SrAu2Se2 (I41/amd), at 300 K by r²SCAN+rVV10 → lattice thermal conductivity within one 100 nm grain (a) 1.4 W/(m K), lattice thermal conductivity within one 100 nm grain (b) 1.4 W/(m K), lattice thermal conductivity within one 100 nm grain (c) 0.38 W/(m K)